Computed values

Cr2TiS4 (C2/m); r2SCAN+rVV10; magnetic moment per atom: 0.9 μB/atom
SiTi, film with its surfaces parallel to the (001) planes, thickness ~10 Å, Cu replacing the outermost Si atoms; LDA (VWN); magnetic moment per atom: 0.0 μB/atom
rutile O₂V(100) (P4₂/mnm), 6.8 Å thick film; DFT (LDA); magnetic moment per atom: 0.2 μB/atom
CrSn₂, film with its surfaces parallel to the (0001) planes, thickness ~10 Å, W replacing the outermost Cr atoms; DFT-PBE; magnetic moment per atom: 0.5 μB/atom
AgAl₂Co(110) (P4/mmm), 4.0 Å thick film; DFT-PBEsol; magnetic moment per atom: 0.1 μB/atom
Co₂Fe₃, film with its surfaces parallel to the (0001) planes, thickness ≈ 8 Å, indexed as {111} in the underlying cubic cell, Pd substituted for the outermost Co; DFT (r2SCAN); magnetic moment per atom: 2.2 μB/atom
CoRh(112̄0) (R3̄m), 5.3 Å thick film; DFT-PBE; magnetic moment per atom: 1.4 μB/atom
BCFe(101̄0) (P6₃mc), 9.4 Å thick film; DFT (LDA); magnetic moment per atom: 0.8 μB/atom
CoNiO₆Ti₂ (R3); HSE03 (remark: not the ground state); magnetic moment per atom: 0.5 μB/atom
L10 PtFe (P4/mmm), (110) surface, 7.6 Å film; DFT-PBEsol; magnetic moment per atom: 1.7 μB/atom
MoPtS₃Se (Pm), ultrathin sheet, 3-layer-thick film; r2SCAN+rVV10; magnetic moment per atom: 0.0 μB/atom
CrN₃Ti₂ (C2/m); DFT (LDA); magnetic moment per atom: 0.3 μB/atom